Computed values

With hybrid DFT (HSE06), we obtain for Ni₂AgAl₃ [No. 65] (remark: without LO-TO splitting) a maximum zone-center phonon frequency (no LO-TO splitting) of 344 cm-1.

Calculations on HfTiAu₂ [No. 99] (-2.25% biaxial strain in the (001) plane) with HSE12 yield a density of states within about 0.2 eV of the Fermi energy of 0.337 states/eV per atom, a Fermi velocity averaged over the Fermi surface of 6.471 10⁵ m/s, a strain energy of 12.67 meV atom⁻¹ and a mean in-plane normal stress in the tension-positive convention of -4.895 GPa.

With DFT-LDA, we obtain for Sn₃InN [No. 221] a density of states within about 0.2 eV of the Fermi energy of 0.489 states/eV per atom.

With SCAN, we obtain for HfRh₄Zn₂Ga [No. 123] a formation energy per atom of -0.8 eV/atom.

Calculations on CaZnOS (calcium zinc oxysulfide) [No. 186] (-1.5% uniaxial strain along [11-20]) with r2SCAN+D3(BJ) yield a static dielectric constant of 10.

With DFT (r2SCAN), we obtain for Pd₅Pb [No. 12] a density of states within about 0.2 eV of the Fermi energy of 0.582 states/eV per atom.

Calculations on Ir2Cd3 [P-3m1] (on the lattice of Ir2In3) with DFT (PBEsol) yield a density of states within about 0.2 eV of the Fermi energy of 0.679 states/eV per atom.

With DFT (PBEsol), we obtain for Au4Al3 [I4/mmm] a density of states within about 0.2 eV of the Fermi energy of 0.155 states/eV per atom, a modulus of rigidity (Hill average) of 36.27 GPa, an E_Hill of 99.92 GPa and a Poisson's ratio (Voigt–Reuss–Hill average) of 0.377.

With rMS-RPBEl, we obtain for Sr₂AuP [No. 166] a formation energy per atom of -0.9 eV/atom.

Calculations on Ba2AgAuO4 [C2/m] with DFT-LDA yield an average volume per atom of 17 Å³/atom.

Calculations on RbKTl₂Cl₄ [No. 10] with r2SCAN0 yield a calculated E_g of 5.5 eV.

Calculations on CdHg₃TeSSe₂ [No. 38] with SevenNet-0 (machine-learned potential) yield a modulus of rigidity (Hill average) of 9.50 GPa, an E_Hill of 26.40 GPa, a Poisson's ratio (Voigt–Reuss–Hill average) of 0.390, a longitudinal acoustic velocity (polycrystalline average) of 2.770 km s⁻¹, a S-wave velocity of the polycrystalline material of 1.177 km s⁻¹ and a Debye temperature from elastic constants of 125.8 K.